Simulation summary

PBEsol+D3 predicts that MgSn3O4 (space group Amm2) has a lowest optical phonon at the zone centre (negative if imaginary) of 76.39 cm⁻¹.